Calculated properties

DD-PBE0 on HSE06 geometries run on 4H-silicon carbide, Ta in an interstitial position, 4H polytype, charge 0, spin 1/2, about C3v symmetry, nucleus: Si with 4 C at 1.78 to 2.01 Å and 1 Ta at 2.25 Å, 2.25 Å from the atom with the most spin, mean of 3 alike finished: net spin on the atom (in its Voronoi cell) = 0.023 electrons
r2SCAN on HSE06 geometries run on diamond cubic Si [Fd-3m], Pt on Si's site, charge +1, spin 1/2, about C3v symmetry, nucleus: Pt with 4 Si at 2.36 to 2.37 Å, part of the defect, 2.37 Å from the atom with the most spin finished: net spin on the atom (in its Voronoi cell) = 0.189 electrons
HSE06 run on m-hafnia, Mo replacing Hf, charge 0, spin 1, about C1 symmetry, nucleus: Hf with 7 O at 2.05 to 2.25 Å, 3.42 Å from the atom with the most spin finished: net spin on the atom (in its Voronoi cell) = 0.003 electrons, net d spin on the atom (in its PAW sphere) = 0.002 electrons
r2SCAN on HSE06 geometries run on quartz (silicon dioxide) [P3221], Ga replacing Si paired with C replacing O, charge -1, spin 1, about C1 symmetry, nucleus: C with 1 Si at 1.77 Å and 1 Ga at 1.89 Å, part of the defect and with the most spin finished: net spin on the atom (in its Voronoi cell) = 1.706 electrons